Simulation summary

[DFT-PBEsol] ordered ZnGe0.5Si0.5N2 (space group Pc, no. 7): average volume per atom = 10.8 Å3/atom
[optB88-vdW] NbMoS3Se (space group P3m1, no. 156): E_form = -1.03 eV/atom